DFT results

La4Sb3Te [I4/mmm] was studied in r2SCAN+rVV10, where its mean Bader basin volume (La) equals 24.5 Å³, its mean Bader basin volume (Sb) equals 45.0 Å³ and its mean Bader basin volume (Te) equals 43.1 Å³.
BaPtIn3 [P4/nmm] was studied in r2SCAN (remark: metallic, and in good metals electrons carry most of the heat), where its bulk over shear modulus equals 3.37, its longitudinal sound speed equals 3.15 km/s, its transverse sound speed equals 1.45 km/s, its mean sound speed equals 1.64 km/s, its Debye temperature equals 163 K and its minimum lattice thermal conductivity equals 0.37 W/(m K).
FrBi(SO4)2 [R-3] was studied in r2SCAN, where its mean Bader basin volume (Fr) equals 41.2 Å³, its mean Bader basin volume (Bi) equals 17.8 Å³, its mean Bader basin volume (S) equals 3.6 Å³ and its mean Bader basin volume (O) equals 17.2 Å³.
Within r2SCAN, Pt2Cu [Pnma] is found to have an interband ε2 (3 eV) of 11 and an interband ε2 (5 eV) of 5.2.
Within r2SCAN, Ti8GeSb2 [C2/m] is found to have a volume of 17.4 Å³ per atom.
Within r2SCAN, K3CdH5 [I4/mcm] is found to have a computed least direct gap of 4.00 eV.
Zr2Pd2CuAgIn2 [P-4m2] was studied in r2SCAN, where its mean Bader basin volume (Zr) equals 14.3 Å³, its mean Bader basin volume (Pd) equals 20.8 Å³, its mean Bader basin volume (Cu) equals 15.9 Å³, its mean Bader basin volume (Ag) equals 19.2 Å³ and its mean Bader basin volume (In) equals 18.5 Å³.
Within r2SCAN+rVV10, C14H16O [P-1] is found to have a hole mass (at 6° from b) of 4.5 m_e and a hole mass (at 12° from the normal to the ab plane) of 14 m_e.